DFT results

F diffusion along the Ir(111)/Ta-terminated WC-type TaN(0001) coincidence interface, domain-matched at 16:13 surface unit cells, 13.9° twist, TaN carrying strains of 2.7% and 2.7% by RPBE (remark: the same calculation in r2SCAN missed its lab check; an idealized interface; metastable, as the host can rebuild around the defect) → activation energy in the easiest direction minus the bulk's 0.65 eV, activation energy in the easiest direction minus the bulk's, plus the segregation energy -3.18 eV